r2SCAN meta-GGA gives a nanosheet of Bi₂Sb₂Te₃Se₃ an enthalpy of mixing from the two-dimensional end members BiSbTe₃ and BiSbSe₃ of the same structure type of 16.61 meV atom⁻¹.